Computed values

compound, symmetry, system, theory, lowest optical phonon at the zone centre (negative if imaginary) [cm⁻¹]
Pb₄S₃Se, "R3̄m, No. 166", "-2.4% uniaxial deformation along [0001], cell otherwise fixed", DFT-PBE, 36.20
NbSiC₂, "P6₃mc, No. 186", -, DFT-PBEsol, 84.22
willemite-II Si3N4, I-43d, at 16 GPa, DFT-r2SCAN, 288.1
W₃MoO₁₂, "Pmm2, No. 25", -, PET-OMat-S (machine-learned potential), -82.88
In2NP, P-4m2, -, RPBE, 81.31
Ti (titanium), "P6/mmm, No. 191", -, rev-vdW-DF2, 126.5
Cd₂SSe, "R3m, No. 160", "-3% biaxial strain parallel to (0001), zero out-of-plane strain", SevenNet-l3i5+D3(BJ) (machine-learned potential), 15.73
PdNi₃Sn₂Si₂, "Pm, No. 6", -, PET-OMat-S (machine-learned potential), 74.32